Computed values

Task: estimate the r²SCAN result for an O atom (bonded to 2 In and 1 Ga; 3.10 Å from the defect) at an O vacancy holding two H (charge +2; as one H on metal and a hydroxyl; the missing O was bonded to 2 Ga and 1 Zn; nearest metals Ga at 1.8 Å, Ga at 1.9 Å, Zn at 2.6 Å, Zn at 3.2 Å and Ga at 3.4 Å) in amorphous oxide with a metal composition of In:Ga:Zn = 1:3:6 (remark: such values missed their lab check; a learned potential made the glass).
Answer: quadrupole coupling C_Q of ¹⁷O 3.90 MHz and field-gradient asymmetry η 0.28

Task: estimate the HSE06 on r²SCAN geometries result for an O atom (bonded to 3 Ga at 1.82 to 1.93 Å) (the lower in coupling of 2 such) in glassy Ga$_2$O$_3$ (melt-quench model no. 8, without defects) (remark: such values missed their lab check; a learned potential made the glass; the sign means little, as η is near 1).
Answer: quadrupole coupling C_Q of ¹⁷O 4.24 MHz

Task: estimate the LAK on r²SCAN geometries result for an O atom (bonded to 3 In and 1 Ga; 2.67 Å from the defect) at an O vacancy holding one H (charge +1; as H on metal; the missing O was bonded to 4 In; nearest metals In at 2.2 Å, In at 2.2 Å, In at 2.4 Å, In at 2.6 Å and In at 3.6 Å) in amorphous In-Ga oxide (In:Ga = 2:1) (remark: such values missed their lab check; a learned potential made the glass).
Answer: quadrupole coupling C_Q of ¹⁷O 2.77 MHz

Task: estimate the LAK on r²SCAN geometries result for an O atom (bonded to 1 In and 3 Zn; 3.35 Å from the defect) (the lower in coupling of 2 such) at an O vacancy holding one H (charge -1; as H on metal; the missing O was bonded to 1 In and 3 Zn; nearest metals Zn at 1.5 Å, Zn at 1.9 Å, In at 2.2 Å, Zn at 2.7 Å and Zn at 2.9 Å) in amorphous indium zinc oxide with an atomic In:Zn ratio of 1:3 (remark: such values missed their lab check; a learned potential made the glass; it may ionize in a larger cell; metals trap two of the electrons, and in HSE06 such forms are almost never as stable as charge +1).
Answer: quadrupole coupling C_Q of ¹⁷O -2.70 MHz

Task: estimate the r²SCAN result for an O atom (bonded to 1 Ga and 2 Zn; 3.52 Å from the defect) at interstitial H (charge -1; as a hydroxyl; nearest metals Ga at 2.4 Å, Zn at 2.7 Å, Ga at 2.8 Å, Ga at 3.0 Å and Ga at 3.0 Å) in amorphous gallium zinc oxide with an atomic Ga:Zn ratio of 2:1 (remark: such values missed their lab check; a learned potential made the glass; metals trap two of the electrons).
Answer: quadrupole coupling C_Q of ¹⁷O 4.77 MHz and field-gradient asymmetry η 0.68

Q: What does r²SCAN give for an O atom (bonded to 1 In and 3 Zn at 1.90 to 2.20 Å) in amorphous In-Zn oxide (In:Zn = 1:2) (defect-free, quenched sample 5) (remark: such values missed their lab check; a learned potential made the glass; the sign means little, as η is near 1)?
A: The quadrupole coupling C_Q of ¹⁷O is -1.87 MHz and the field-gradient asymmetry η is 1.

Task: estimate the HSE06 on r²SCAN geometries result for an O atom (bonded to 2 In and 2 Zn; 3.98 Å from the defect) at an O vacancy (charge +2; the missing O was bonded to 1 In, 1 Ga and 2 Zn; nearest metals Zn at 2.1 Å, Zn at 2.3 Å, Ga at 2.3 Å, In at 2.6 Å and Ga at 2.9 Å) in amorphous oxide with a metal composition of In:Ga:Zn = 1:1:4 (remark: such values missed their lab check; a learned potential made the glass).
Answer: quadrupole coupling C_Q of ¹⁷O 2.75 MHz

Q: What does HSE06 on r²SCAN geometries give for an O atom (bonded to 3 In and 1 Ga at 2.02 to 2.22 Å) in amorphous indium gallium oxide with an atomic In:Ga ratio of 3:1 (melt-quench model no. 7, without defects) (remark: such values missed their lab check; a learned potential made the glass)?
A: The quadrupole coupling C_Q of ¹⁷O is 3.42 MHz.

Task: estimate the LAK on r²SCAN geometries result for an O atom (bonded to 3 Ga; 2.61 Å from the defect) at interstitial H (charge -1; as H on metal; nearest metals Ga at 1.6 Å, In at 2.0 Å, In at 3.3 Å, Ga at 3.4 Å and Ga at 3.5 Å) in amorphous In-Ga oxide (In:Ga = 1:5) (remark: such values missed their lab check; a learned potential made the glass; usually not the lowest form at this charge).
Answer: quadrupole coupling C_Q of ¹⁷O 4.82 MHz

Q: What does LAK on r²SCAN geometries give for an O atom (bonded to 2 In, 1 Ga and 1 Zn; 2.73 Å from the defect) at an O vacancy (charge +2; the missing O was bonded to 1 In and 2 Ga; nearest metals Ga at 2.2 Å, In at 2.2 Å, Ga at 2.8 Å, Zn at 3.0 Å and In at 3.1 Å) in amorphous oxide with a metal composition of In:Ga:Zn = 2:3:1 (remark: such values missed their lab check; a learned potential made the glass)?
A: The quadrupole coupling C_Q of ¹⁷O is 2.09 MHz.

Q: What does HSE06 on r²SCAN geometries give for an O atom (bonded to 4 Zn at 1.90 to 2.07 Å) in amorphous oxide with a metal composition of In:Ga:Zn = 1:1:2 (melt-quench model no. 8, without defects) (remark: such values missed their lab check; a learned potential made the glass)?
A: The quadrupole coupling C_Q of ¹⁷O is 2.42 MHz.

Task: estimate the r²SCAN result for an O atom (bonded to 2 In and 2 Ga; 3.44 Å from the defect) at an O vacancy with one H 2.0 Å away (charge -1; as H on metal; the missing O was bonded to 3 In; the metals nearest to the vacant site are In at 1.7 Å, In at 1.7 Å, In at 2.2 Å, Ga at 3.6 Å and Ga at 3.6 Å) in amorphous In-Ga-Zn oxide (In:Ga:Zn = 3:1:2) (remark: such values missed their lab check; a learned potential made the glass; metals trap two of the electrons, and in HSE06 such forms are almost never as stable as charge +1).
Answer: quadrupole coupling C_Q of ¹⁷O -2.76 MHz and field-gradient asymmetry η 0.84

Task: estimate the r²SCAN result for an O atom (bonded to 1 In and 2 Ga; 3.55 Å from the defect) at interstitial H (charge -1; as H on metal; nearest metals Ga at 1.5 Å, Ga at 2.5 Å, Ga at 3.0 Å, Ga at 3.1 Å and Ga at 3.3 Å) in amorphous In-Ga oxide (In:Ga = 1:2) (remark: such values missed their lab check; a learned potential made the glass; usually not the lowest form at this charge).
Answer: quadrupole coupling C_Q of ¹⁷O 5.68 MHz and field-gradient asymmetry η 0.49

Q: What does HSE06 on r²SCAN geometries give for an O atom (bonded to 3 In and 1 Zn; 3.88 Å from the defect) at an O vacancy with one H 3.6 Å away (charge -1; as H on metal; the missing O was bonded to 3 In; the metals nearest to the vacant site are Ga at 1.7 Å, In at 1.7 Å, In at 2.3 Å, In at 3.1 Å and In at 3.1 Å) in amorphous oxide with a metal composition of In:Ga:Zn = 3:1:1 (remark: such values missed their lab check; a learned potential made the glass; it may ionize in a larger cell; metals trap two of the electrons, and in HSE06 such forms are almost never as stable as charge +1)?
A: The quadrupole coupling C_Q of ¹⁷O is -2.15 MHz.

Task: estimate the HSE06 on r²SCAN geometries result for an O atom (bonded to 1 In, 1 Ga and 1 Zn; 2.98 Å from the defect) (the higher in coupling of 2 such) at an O vacancy (charge 0; the missing O was bonded to 3 In and 1 Zn; nearest metals Zn at 1.9 Å, In at 1.9 Å, In at 2.1 Å, In at 2.3 Å and Ga at 3.3 Å) in amorphous In-Ga-Zn oxide (In:Ga:Zn = 2:1:3) (remark: such values missed their lab check; a learned potential made the glass).
Answer: quadrupole coupling C_Q of ¹⁷O 5.25 MHz

Q: What does LAK on r²SCAN geometries give for an O atom (bonded to 3 In and 1 Ga; 3.52 Å from the defect) at interstitial H (charge -1; as H on metal; nearest metals Ga at 1.5 Å, In at 2.0 Å, In at 2.8 Å, Ga at 3.1 Å and In at 3.5 Å) in amorphous indium gallium oxide with an atomic In:Ga ratio of 1:1 (remark: such values missed their lab check; a learned potential made the glass; usually not the lowest form at this charge; the sign means little, as η is near 1)?
A: The quadrupole coupling C_Q of ¹⁷O is 2.24 MHz.

Q: What does HSE06 on r²SCAN geometries give for an O atom (bonded to 4 In; 3.99 Å from the defect) at interstitial H (charge +1; as a hydroxyl; nearest metals Zn at 2.4 Å, In at 2.6 Å, Zn at 2.7 Å, In at 2.7 Å and In at 2.8 Å) in amorphous indium zinc oxide with an atomic In:Zn ratio of 5:1 (remark: such values missed their lab check; a learned potential made the glass; the sign means little, as η is near 1)?
A: The quadrupole coupling C_Q of ¹⁷O is -1.84 MHz.

Q: What does r²SCAN give for an O atom (bonded to 3 In and 1 Zn; 3.54 Å from the defect) at interstitial H (charge -1; as a hydroxyl; nearest metals Zn at 2.4 Å, Zn at 2.5 Å, In at 2.7 Å, In at 2.8 Å and In at 3.0 Å) in amorphous In-Zn oxide (In:Zn = 2:1) (remark: such values missed their lab check; a learned potential made the glass; metals trap two of the electrons, and in HSE06 such forms are almost never as stable as charge +1; includes a lasting rearrangement of the glass)?
A: The quadrupole coupling C_Q of ¹⁷O is -2.45 MHz and the field-gradient asymmetry η is 0.75.

Q: What does r²SCAN give for an O atom (bonded to 2 Ga and 1 Zn; 2.82 Å from the defect) at interstitial H (charge +1; as a hydroxyl; nearest metals Ga at 2.3 Å, Zn at 2.4 Å, Zn at 2.4 Å, Ga at 2.7 Å and Zn at 2.7 Å) in amorphous In-Ga-Zn oxide (In:Ga:Zn = 1:3:2) (remark: such values missed their lab check; a learned potential made the glass)?
A: The quadrupole coupling C_Q of ¹⁷O is 4.22 MHz and the field-gradient asymmetry η is 0.28.

Q: What does r²SCAN give for an O atom (bonded to 4 In; 2.74 Å from the defect) at an O vacancy (charge 0; the missing O was bonded to 4 In; nearest metals In at 1.9 Å, In at 2.0 Å, In at 2.4 Å, In at 2.5 Å and In at 3.6 Å) in amorphous In2O3 (remark: such values missed their lab check; a learned potential made the glass; it may ionize in a larger cell; the sign means little, as η is near 1)?
A: The quadrupole coupling C_Q of ¹⁷O is -1.85 MHz and the field-gradient asymmetry η is 0.90.

Q: What does LAK on r²SCAN geometries give for an O atom (bonded to 1 In, 1 Ga and 1 Zn; 3.22 Å from the defect) at an O vacancy (charge +2; the missing O was bonded to 1 In and 3 Zn; nearest metals Zn at 1.9 Å, Zn at 2.4 Å, Zn at 2.4 Å, In at 2.6 Å and Zn at 3.1 Å) in amorphous oxide with a metal composition of In:Ga:Zn = 2:1:2 (remark: such values missed their lab check; a learned potential made the glass)?
A: The quadrupole coupling C_Q of ¹⁷O is 4.39 MHz.

Q: What does HSE06 on r²SCAN geometries give for an O atom (bonded to 1 In and 2 Ga at 1.90 to 2.18 Å) in amorphous oxide with a metal composition of In:Ga:Zn = 1:4:1 (melt-quench model no. 5, without defects) (remark: such values missed their lab check; a learned potential made the glass)?
A: The quadrupole coupling C_Q of ¹⁷O is 4.60 MHz.

Q: What does LAK on r²SCAN geometries give for an O atom (bonded to 3 Ga; 3.81 Å from the defect) at interstitial H (charge -1; as a hydroxyl; nearest metals Ga at 2.4 Å, Ga at 2.5 Å, Ga at 2.5 Å, Ga at 2.6 Å and Zn at 2.6 Å) in amorphous gallium zinc oxide with an atomic Ga:Zn ratio of 5:1 (remark: such values missed their lab check; a learned potential made the glass; metals trap two of the electrons; includes a lasting rearrangement of the glass)?
A: The quadrupole coupling C_Q of ¹⁷O is 4.87 MHz.

Q: What does HSE06 on r²SCAN geometries give for an O atom (bonded to 3 In at 2.05 to 2.12 Å) in amorphous oxide with a metal composition of In:Ga:Zn = 10:1:1 (melt-quench model no. 5, without defects) (remark: such values missed their lab check; a learned potential made the glass)?
A: The quadrupole coupling C_Q of ¹⁷O is 4.56 MHz.